Computed values

Calculations on tetragonal K1 Rb3 S2 in P$\bar{4}$m2, no. 115 with HSE06 hybrid DFT yield a calculated band-gap energy of 2.95 eV.

Calculations on rhombohedral Pb2 S5 Se1 Zn4 in R3m, no. 160 with PET-MAD-S 1.6 (machine-learned potential) yield an average volume per atom of 24.4 Å3/atom.

Calculations on trigonal Bi1 Cs1 H1 Sc1 in P3m1, no. 156 with PET-MAD-S 1.6 (machine-learned potential) yield an elastic stiffness c44 of 11.16 GPa, a polycrystalline Poisson's ratio ν (Hill average) of 0.264, a speed of sound (longitudinal, polycrystalline) of 2.798 km/s, a v$_{t}$ (polycrystal) of 1.584 km/s and a Θ$_{D}$ (elastic) of 161.3 K.

With SevenNet-0 (machine-learned potential), we obtain for monoclinic Cd3 S3 Te1 Zn1 in Pm, no. 6 an E$_{f}$ of -0.61 eV atom⁻¹.

Calculations on CuNiO2 in C2/m with PET-OMat-S (machine-learned potential) yield an average volume per atom of 11.0 Å3/atom.

With HSE06 hybrid DFT, we obtain for Hf3TiPd2 in P4mm (-1.6% biaxial strain in the (001) plane) a density of states N(E) averaged over approximately E$_{F}$ ± 0.2 eV of 0.516 states/eV per atom, an energy relative to the unstrained structure of 2.798 meV/atom and a direction-averaged in-plane stress σ$_{ip}$ (positive for tension) of -2.165 GPa.

With DFT (PBEsol), we obtain for CuInSn in F-43m an average volume per atom of 21.0 Å3/atom.

With PET-OMat-S (machine-learned potential), we obtain for PdAuIn2 in P4/mmm (remark: without LO-TO splitting) a highest Γ-point phonon frequency of 142 cm-1.

Calculations on cubic Ag3 Na1 Se4 Zr1 in P$\bar{4}$3m, no. 215 with PET-OMAD-S (machine-learned potential) yield a K$_{0}$ of 34 GPa.

With vdW-DF3-opt2, we obtain for MgS2 in Pa-3 (+1% biaxial strain in the (001) plane) an energy relative to the unstrained structure of 1.554 meV/atom and a direction-averaged in-plane stress σ$_{ip}$ (positive for tension) of 1.297 GPa.

Calculations on tetragonal As1 Cl4 F1 Fr2 O1 in I4mm, no. 107 (-0.8% uniaxial strain along [001]) with HSEsol (remark: without LO-TO splitting) yield a highest Γ-point phonon frequency of 871 cm-1.

With DFT-LDA, we obtain for Hf3MoSSe5Te2 in Pm a density of states N(E) averaged over approximately E$_{F}$ ± 0.4 eV of 0.472 states/eV per atom.

With rev-vdW-DF2, we obtain for tetragonal Ni1 Pt2 Ta1 in I4/mmm, no. 139 an E$_{f}$ of -0.67 eV atom⁻¹.

With HSE06 hybrid DFT, we obtain for orthorhombic Au1 In1 La1 Zn2 in F222, no. 22 a calculated band-gap energy of 0.00 eV.

With DFT-LDA, we obtain for rhombohedral Al5 As4 In2 P3 in R3m, no. 160 an E$_{f}$ of -0.41 eV atom⁻¹.

With PET-OMat-S (machine-learned potential), we obtain for tetragonal Mg1 Ni1 in P4/mmm, no. 123 (remark: doubtful: it relaxed to a cell whose proportions differ from the given one's by over 8%; without LO-TO splitting) a highest Γ-point phonon frequency of 279 cm-1.